[HSE06] K5Ce2(SO4)6·H2O (Cc): magnitude of the largest Ce magnetic moment within atomic spheres = 0.53 μ_B
[r2SCAN] Ba2Au4InGa3 (P-4m2): average atomic basin volume of barium from Bader analysis = 25.8 Å3, average atomic basin volume of gold from Bader analysis = 27.5 Å3, average atomic basin volume of indium from Bader analysis = 21.6 Å3, average atomic basin volume of gallium from Bader analysis = 17.8 Å3
[r2SCAN] CaInN (P4/nmm) (remark: metallic, and in good metals electrons carry most of the heat): Pugh's ductility index (B/G) = 1.56, longitudinal elastic wave velocity (vl) = 5.27 km s⁻¹, sound velocity vT (shear mode) = 3.10 km s⁻¹, Debye sound velocity vD = 3.44 km s⁻¹, T_Debye = 388 K, lower limit of lattice thermal conductivity = 0.92 W m⁻¹ K⁻¹
[r2SCAN] ScTi2Ir3 (P4/mmm): volume-normalized absorption cross section of a small nanosphere in water (400–700 nm) = 8.9 μm²/μm³, volume-normalized absorption cross section of a small nanosphere in water (700–1350 nm) = 4.2 μm²/μm³
[r²SCAN+rVV10] K2BaUSe4 (P2/m): Vzz at the Ba nucleus = -7.75 ×10²¹ V/m², (Vxx − Vyy)/Vzz at the Ba site = 0.84, Ba NQCC (absolute value) = 44.2 MHz, max. NQR freq. (Ba) = 24.6 MHz
[r2SCAN] Sr2AuGe2 (C2/m): interband ε2 at 0.5 eV = 14, interband ε2 at 0.75 eV = 12, interband ε2 at 1 eV = 15, interband ε2 at 1.25 eV = 14, interband ε2 at 1.5 eV = 13, interband ε2 at 2 eV = 11
[r2SCAN] SrCu5As2 (Immm): formation energy per atom = -0.28 eV/atom
[r2SCAN] RhPtAg (P4/nmm): Vzz at the Rh nucleus = -1.92 ×10²¹ V/m², (Vxx − Vyy)/Vzz at the Rh site = 0.00, Vzz at the Ag nucleus = -0.62 ×10²¹ V/m², (Vxx − Vyy)/Vzz at the Ag site = 0.00
[r2SCAN] hexagonal dysprosium trihydroxide (remark: 4f levels left out): pressure coefficient of the band gap dE_g/dP = 30.5 meV/GPa, calculated derivative of the band gap with respect to ln V = -2.56 eV, calculated hydrostatic deformation potential of the lowest direct gap (dE/d ln V) = -2.56 eV, inverse volume compressibility = 83.9 GPa
[r²SCAN+rVV10] Ba2TaSe2S2 (I4/mmm): elastic stiffness C11 = 145 GPa, elastic stiffness C12 = 44.7 GPa, elastic stiffness C13 = 28.9 GPa, elastic stiffness C33 = 104 GPa, elastic stiffness C44 = 20.7 GPa, elastic stiffness C66 = 41.3 GPa
[r²SCAN+rVV10] Rb2LiAmCl6 (Fm-3m): maximum local spin magnetic moment μ_spin within a sphere = 5.70 μ_B
[r2SCAN] Ti5AgSb3 (P63/mcm) (remark: metallic, and in good metals electrons carry most of the heat): Pugh's ductility index (B/G) = 1.84, longitudinal elastic wave velocity (vl) = 5.18 km s⁻¹, sound velocity vT (shear mode) = 2.91 km s⁻¹, Debye sound velocity vD = 3.23 km s⁻¹, T_Debye = 365 K, lower limit of lattice thermal conductivity = 0.88 W m⁻¹ K⁻¹
[r²SCAN+rVV10] CaSb3 (P-1), Sb-121 Mossbauer data: average isomer shift relative to InSb = -1.23 mm/s
[r²SCAN+U] ZrV2F8 (C2/m): shear modulus = 27.0 GPa, Young's modulus = 71.6 GPa, lateral contraction ratio ν = 0.33, crystallographic density Dx = 3.93 g cm⁻³, inverse volume compressibility = 61.6 GPa, universal elastic anisotropy index = 4.3
[r²SCAN + SOC] AgGa5Se4S4 (P-42m): spin splitting ΔEVB = 0.00 meV, conduction band spin-splitting energy = 0.00 meV, SOC-induced spin-splitting parameter α (conduction band) = 0.05 eV Å
[r²SCAN+rVV10] C7H2Ag2O6 (C2/c): Vzz at the Ag nucleus = 9.39 ×10²¹ V/m², (Vxx − Vyy)/Vzz at the Ag site = 0.84, Vzz at the H nucleus = 2.69 ×10²¹ V/m², (Vxx − Vyy)/Vzz at the H site = 0.05, H NQCC (absolute value) = 0.186 MHz, max. NQR freq. (H) = 0.142 MHz
[r²SCAN+rVV10] La6As2SeS3 (C2/m): avg. Bader charge (La) = 1.61 e, avg. Bader charge (As) = -1.78 e, avg. Bader charge (Se) = -1.46 e, avg. Bader charge (S) = -1.54 e
[r2SCAN] MnCuAuZn (F-43m): 3d-projected electron count per Zn site in the occupied bands = 10, band center ε_3d − EF of occupied Zn states = -7.78 eV
[r2SCAN] Fe4Ir15Pd (P4/mmm): calculated VBM–CBM gap = 0.00 eV
[r2SCAN] Y2CuAu4Ga3 (P-4m2): perceptual lightness L* = 79, colour parameter a* = 8, CIELAB b* (+ yellow, − blue) = 16, CIE 1976 a,b chroma = 17
[r2SCAN] Pd2Au3Al2 (C2/m): Vzz at the Pd nucleus = 5.06 ×10²¹ V/m², (Vxx − Vyy)/Vzz at the Pd site = 0.34, Pd NQCC (absolute value) = 80.7 MHz, max. NQR freq. (Pd) = 23.7 MHz, Vzz at the Al nucleus = 1.05 ×10²¹ V/m², (Vxx − Vyy)/Vzz at the Al site = 0.72
[r2SCAN] La2Au4AlGe3 (P-4m2): density of states at the Fermi energy = 0.33 per eV per atom
[r2SCAN] BaTi10S16 (P-1): atomic volume = 19.4 Å3/atom
[r²SCAN shifted to the HSE06 gap + SOC] K2Tl2Se2S (C2/m): index of refraction at 589 nm along a principal axis tilted 50° from a = 0.41, refractive index (589 nm, 21° from c) = 2.49, index of refraction for b-polarized light (589 nm) = 3.17